First-principles data

## Ga2 Mg2 Te5 in #164
HSE06+D3 results
mean lattice thermal conductivity with one isotope of each element at 300 K by the Boltzmann equation in HSE06: 3.25 W/(m K)
share of the lattice thermal conductivity in HSE06 at 300 K that is left in grains of 50 nm: 62 %

## Hg2 S3 Zn1 in #36, temperature: 300
HSE06 results
mean lattice thermal conductivity with one isotope of each element at 300 K by the Boltzmann equation in HSE06: 1.45 W/(m K)
share of the heat-carrying phonons' scattering that is by four-phonon collisions at 300 K by the Boltzmann equation in HSE06: 31.5 %
free path beyond which half of the heat is carried at 300 K by the Boltzmann equation in HSE06: 87.7 nm